Simulation summary

Within HSE06 on r2SCAN geometries, an In atom (neighbours O at 2.02, 2.11, 2.11 and 2.19 Å; nearest metal Ga at 3.07 Å; 2.5 Å from the defect) at an O vacancy (charge +2; the missing O was bonded to 3 In; nearest metals In at 2.3 Å, In at 2.5 Å, In at 2.6 Å, In at 2.6 Å and Ga at 3.5 Å) in amorphous In-Ga-O with In:Ga = 3:1 (remark: such values missed their lab check, which had only other elements; a learned potential made the glass) is found to have a C_Q(¹¹⁵In) of 252 MHz and an asymmetry parameter of the nuclear quadrupole interaction of 0.80.
Within HSE06 on r2SCAN geometries, an In atom (bonded to 5 O; 3.89 Å from the defect) at an O vacancy holding two H (charge +2; as one H on metal and a hydroxyl; the missing O was bonded to 1 In, 1 Ga and 1 Zn; nearest metals Zn at 1.9 Å, In at 2.1 Å, Ga at 2.7 Å, Zn at 3.4 Å and Zn at 3.4 Å) in amorphous InGaZnO4 of low density (5.53 g/cm³) (remark: such values missed their lab check, which had only other elements; a learned potential made the glass; the sign means little, as η is near 1) is found to have a C_Q(¹¹⁵In) of 257 MHz.
An In atom (bonded to 6 O at 2.14 to 2.27 Å) (the lower in coupling of 2 such) in amorphous In-Zn-O with In:Zn = 1:2 (defect-free, melt-quenched sample 2) was studied in r2SCAN (remark: such values missed their lab check, which had only other elements; a learned potential made the glass), where its C_Q(¹¹⁵In) equals -147 MHz and its asymmetry parameter of the nuclear quadrupole interaction equals 0.47.
An In atom (bonded to 4 O at 1.99 to 2.17 Å) in amorphous oxide with a metal composition of In:Ga:Zn = 3:1:2 (defect-free, melt-quenched sample 4) was studied in r2SCAN (remark: such values missed their lab check, which had only other elements; a learned potential made the glass), where its C_Q(¹¹⁵In) equals -358 MHz and its asymmetry parameter of the nuclear quadrupole interaction equals 0.44.
Within LAK on r2SCAN geometries, an In atom (bonded to 6 O; 2.65 Å from the defect) at interstitial H (charge -1; as a hydroxyl; nearest metals In at 2.3 Å, In at 2.5 Å, Zn at 2.5 Å, In at 2.6 Å and In at 2.8 Å) in amorphous oxide with a metal composition of In:Ga:Zn = 4:2:3 (remark: such values missed their lab check, which had only other elements; a learned potential made the glass; metals trap two of the electrons, and in HSE06 such forms are almost never as stable as charge +1) is found to have a C_Q(¹¹⁵In) of -163 MHz.
An In atom (bonded to 5 O; to 4 O without the defect; 2.64 Å from the defect) at interstitial H (charge -1; as a hydroxyl; nearest metals In at 2.6 Å, In at 2.7 Å, In at 2.8 Å, In at 2.8 Å and In at 3.1 Å) in In$_{2}$O$_{3}$ (amorphous) was studied in HSE06 on r2SCAN geometries (remark: such values missed their lab check, which had only other elements; a learned potential made the glass; it may ionize in a larger cell; metals trap two of the electrons, and in HSE06 such forms are almost never as stable as charge +1; includes a lasting rearrangement of the glass; the sign means little, as η is near 1), where its C_Q(¹¹⁵In) equals 195 MHz.
An In atom (bonded to 6 O; 4.00 Å from the defect) at interstitial H (charge -1; as a hydroxyl; nearest metals In at 2.4 Å, In at 2.7 Å, In at 2.7 Å, In at 2.7 Å and In at 2.8 Å) in amorphous In-Zn-O with In:Zn = 5:1 was studied in LAK on r2SCAN geometries (remark: such values missed their lab check, which had only other elements; a learned potential made the glass; it may ionize in a larger cell; metals trap two of the electrons, and in HSE06 such forms are almost never as stable as charge +1), where its C_Q(¹¹⁵In) equals -195 MHz.
An In atom (with a share of the trapped electrons; neighbours O at 2.13, 2.20, 2.22, 2.28 and 2.59 Å; nearest metal In at 2.87 Å; 2.07 Å from the defect) at an O vacancy (charge 0; the missing O was bonded to 2 In and 2 Ga; nearest metals In at 2.1 Å, In at 2.1 Å, Ga at 2.1 Å, Ga at 2.4 Å and In at 3.5 Å) in amorphous In-Ga-Zn oxide (In:Ga:Zn = 3:2:1) was studied in r2SCAN (remark: such values missed their lab check, which had only other elements; a learned potential made the glass), where its C_Q(¹¹⁵In) equals -230 MHz and its asymmetry parameter of the nuclear quadrupole interaction equals 0.73.
An In atom (bonded to 6 O at 2.13 to 2.26 Å) in amorphous oxide with a metal composition of In:Ga:Zn = 2:1:2 (defect-free, melt-quenched sample 3) was studied in r2SCAN with semicore states (remark: such values missed their lab check, which had only other elements; a learned potential made the glass), where its C_Q(¹¹⁵In) equals -204 MHz.
Within LAK on r2SCAN geometries, an In atom (with a share of the trapped electrons; neighbours O at 2.08, 2.10 and 2.15 Å; nearest metal In at 2.86 Å; 1.48 Å from the defect) at an O vacancy (charge 0; the missing O was bonded to 3 In; nearest metals In at 1.5 Å, In at 1.9 Å, In at 2.9 Å, In at 3.5 Å and In at 3.7 Å) in amorphous oxide with a metal composition of In:Ga:Zn = 4:1:1 (remark: such values missed their lab check, which had only other elements; a learned potential made the glass; the structure isn't a minimum in HSE06) is found to have a C_Q(¹¹⁵In) of 163 MHz and an asymmetry parameter of the nuclear quadrupole interaction of 0.37.
An In atom (bonded to 5 O; 2.72 Å from the defect) at interstitial H (charge +1; as a hydroxyl; nearest metals Zn at 2.5 Å, In at 2.6 Å, In at 2.7 Å, In at 3.1 Å and Ga at 3.2 Å) in amorphous oxide with a metal composition of In:Ga:Zn = 5:1:6 was studied in HSE06 on r2SCAN geometries (remark: such values missed their lab check, which had only other elements; a learned potential made the glass), where its C_Q(¹¹⁵In) equals -210 MHz.
An In atom (with a share of the trapped electrons; neighbours O at 2.09, 2.25, 2.35, 2.40, 2.42 and 2.46 Å; nearest metal In at 2.90 Å; 6.41 Å from the defect) at interstitial H (charge -1; as a hydroxyl; nearest metals Ga at 2.3 Å, In at 2.6 Å, Ga at 2.7 Å, In at 3.0 Å and Ga at 3.5 Å) in amorphous In-Ga-O with In:Ga = 2:1 was studied in LAK on r2SCAN geometries (remark: such values missed their lab check, which had only other elements; a learned potential made the glass; it may ionize in a larger cell; metals trap two of the electrons, and in HSE06 such forms are almost never as stable as charge +1; includes a lasting rearrangement of the glass), where its C_Q(¹¹⁵In) equals -282 MHz and its asymmetry parameter of the nuclear quadrupole interaction equals 0.57.
An In atom (bonded to 5 O; 2.58 Å from the defect) at an O vacancy (charge +2; the missing O was bonded to 4 In; nearest metals In at 2.0 Å, In at 2.1 Å, In at 2.3 Å, In at 2.6 Å and In at 3.4 Å) in amorphous In-Zn oxide (In:Zn = 2:1) was studied in r2SCAN (remark: such values missed their lab check, which had only other elements; a learned potential made the glass; the sign means little, as η is near 1), where its C_Q(¹¹⁵In) equals -164 MHz and its asymmetry parameter of the nuclear quadrupole interaction equals 0.93.
Within HSE06 on r2SCAN geometries, an In atom (bonded to 4 O and 1 H; to 5 O without the defect; 1.99 Å from the defect) at an O vacancy holding one H (charge +1; as H on metal; the missing O was bonded to 3 In and 1 Zn; nearest metals In at 2.1 Å, In at 2.2 Å, Zn at 2.4 Å, In at 2.8 Å and In at 3.4 Å) in amorphous In-Ga-Zn oxide (In:Ga:Zn = 10:1:1) (remark: such values missed their lab check, which had only other elements; a learned potential made the glass) is found to have a C_Q(¹¹⁵In) of 168 MHz.
An In atom (bonded to 4 O and 1 H; to 5 O without the defect; 1.94 Å from the defect) at an O vacancy holding one H (charge +1; as H on metal; the missing O was bonded to 3 In and 1 Zn; nearest metals Zn at 1.9 Å, In at 2.1 Å, In at 2.5 Å, In at 2.6 Å and Zn at 3.5 Å) in amorphous oxide with a metal composition of In:Ga:Zn = 2:1:1 was studied in LAK on r2SCAN geometries (remark: such values missed their lab check, which had only other elements; a learned potential made the glass), where its C_Q(¹¹⁵In) equals 213 MHz.
Within r2SCAN, an In atom (bonded to 4 O and 1 H; to 4 O without the defect; 1.93 Å from the defect) at interstitial H (charge -1; as H on metal; nearest metals Zn at 1.8 Å, In at 1.9 Å, Zn at 2.9 Å, Ga at 3.0 Å and Zn at 3.2 Å) in amorphous oxide with a metal composition of In:Ga:Zn = 1:1:2 (remark: such values missed their lab check, which had only other elements; a learned potential made the glass; usually not the lowest form at this charge) is found to have a C_Q(¹¹⁵In) of 136 MHz and an asymmetry parameter of the nuclear quadrupole interaction of 0.26.
An In atom (bonded to 6 O; 2.90 Å from the defect) at interstitial H (charge +1; as a hydroxyl; nearest metals Ga at 2.5 Å, In at 2.7 Å, Ga at 2.8 Å, Zn at 2.8 Å and In at 2.9 Å) in amorphous oxide with a metal composition of In:Ga:Zn = 2:2:1 was studied in HSE06 on r2SCAN geometries (remark: such values missed their lab check, which had only other elements; a learned potential made the glass), where its C_Q(¹¹⁵In) equals 99 MHz.
An In atom (bonded to 6 O; 3.89 Å from the defect) at an O vacancy holding one H (charge -1; as H on metal; the missing O was bonded to 3 In and 1 Ga; nearest metals Ga at 1.4 Å, In at 2.0 Å, In at 2.5 Å, In at 3.6 Å and Ga at 3.9 Å) in amorphous oxide with a metal composition of In:Ga:Zn = 3:1:1 was studied in r2SCAN (remark: such values missed their lab check, which had only other elements; a learned potential made the glass; metals trap two of the electrons, and in HSE06 such forms are almost never as stable as charge +1), where its C_Q(¹¹⁵In) equals 163 MHz and its asymmetry parameter of the nuclear quadrupole interaction equals 0.78.
An In atom (bonded to 6 O at 2.10 to 2.34 Å) in amorphous oxide with a metal composition of In:Ga:Zn = 5:1:3 (defect-free, melt-quenched sample 4) was studied in r2SCAN with semicore states (remark: such values missed their lab check, which had only other elements; a learned potential made the glass), where its C_Q(¹¹⁵In) equals -165 MHz.
Within r2SCAN with semicore states, an In atom (bonded to 5 O at 2.04 to 2.25 Å) in amorphous In-Ga-O with In:Ga = 1:1 (defect-free, melt-quenched sample 4) (remark: such values missed their lab check, which had only other elements; a learned potential made the glass) is found to have a C_Q(¹¹⁵In) of -359 MHz.
An In atom (bonded to 6 O at 2.13 to 2.37 Å) in amorphous In-Zn-O with In:Zn = 1:1 (defect-free, melt-quenched sample 3) was studied in HSE06 on r2SCAN geometries (remark: such values missed their lab check, which had only other elements; a learned potential made the glass), where its C_Q(¹¹⁵In) equals 232 MHz.
Within LAK on r2SCAN geometries, an In atom (neighbours O at 2.08, 2.10, 2.14, 2.16 and 2.25 Å; nearest metal In at 3.16 Å; 2.79 Å from the defect) at interstitial H (charge +1; as a hydroxyl; nearest metals Zn at 2.4 Å, In at 2.8 Å, Zn at 2.8 Å, Zn at 2.8 Å and In at 2.9 Å) in amorphous In-Zn-O with In:Zn = 1:5 (remark: such values missed their lab check, which had only other elements; a learned potential made the glass; includes a lasting rearrangement of the glass) is found to have a C_Q(¹¹⁵In) of -223 MHz and an asymmetry parameter of the nuclear quadrupole interaction of 0.30.
An In atom (bonded to 5 O; 2.68 Å from the defect) at interstitial H (charge +1; as a hydroxyl; nearest metals Ga at 2.3 Å, Zn at 2.7 Å, In at 2.7 Å, Ga at 2.9 Å and In at 2.9 Å) in amorphous In-Ga-Zn oxide (In:Ga:Zn = 1:3:2) was studied in LAK on r2SCAN geometries (remark: such values missed their lab check, which had only other elements; a learned potential made the glass), where its C_Q(¹¹⁵In) equals 295 MHz.
Within r2SCAN, an In atom (with a share of the trapped electrons; neighbours O at 2.09, 2.14, 2.24, 2.31 and 2.59 Å; nearest metal In at 2.82 Å; 3.92 Å from the defect) at interstitial H (charge -1; as a hydroxyl; nearest metals Ga at 2.4 Å, Ga at 2.5 Å, In at 2.6 Å, Ga at 2.7 Å and In at 2.9 Å) in amorphous oxide with a metal composition of In:Ga:Zn = 1:4:1 (remark: such values missed their lab check, which had only other elements; a learned potential made the glass; metals trap two of the electrons, and in HSE06 such forms are almost never as stable as charge +1; includes a lasting rearrangement of the glass; the sign means little, as η is near 1) is found to have a C_Q(¹¹⁵In) of 171 MHz and an asymmetry parameter of the nuclear quadrupole interaction of 0.93.